DFT results

[r2SCAN+rVV10] orthorhombic FeF2·2H2O [Immm, no. 71]: site magnetic moment (max.) = 3.36 Bohr magnetons, magnetisation μ0M = 0.00 T, energy of the lowest non-ferromagnetic order relative to the ferromagnetic state = -25 meV per magnetic atom
[r2SCAN] orthorhombic VRhAs [Pnma, no. 62]: K0 = 170 GPa
[PBE] WNiP [P-62m]: mass density = 12.17 g cm⁻³, decomposition energy (negative if stable) = 30 meV/atom, cohesive energy = 5.90 eV per atom, density of states at the Fermi level = 0.83 per eV per atom
[r2SCAN] Cu2O3 [R-3c]: mass density = 6.20 g cm⁻³, decomposition energy (negative if stable) = 66 meV/atom
[r2SCAN+U+rVV10] CrVTeBr3 [C2/m]: average volume per atom = 26 Å^3/atom
[r2SCAN] orthorhombic Li2Tl [Cmcm, no. 63]: magnetization M = 0.0 μB per atom
[r2SCAN+rVV10] NaNi2AlO6 [Cmcm]: magnetization M = 0.0 μB per atom
[r2SCAN+rVV10] Cs3Au3P2 [Cmce]: average volume per atom = 32 Å^3/atom
[r2SCAN+rVV10] CaBe2(BO3)2 [P-1]: computed lowest direct bandgap = 6.39 eV
[r2SCAN] monoclinic La2MnPdO6 [P21/c, no. 14]: site magnetic moment (max.) = 2.57 Bohr magnetons, magnetisation μ0M = 0.00 T, energy of the lowest non-ferromagnetic order relative to the ferromagnetic state = -2 meV per magnetic atom
[r2SCAN] cubic SrTiO3: mass density = 5.11 g cm⁻³, decomposition energy (negative if stable) = -46 meV/atom, cohesive energy = 6.45 eV per atom; vs observed: density = 5.13 g/cm³ (specific gravity)
[r2SCAN+rVV10] Na2LiBi [P63/mmc]: computed lowest direct bandgap = 0.52 eV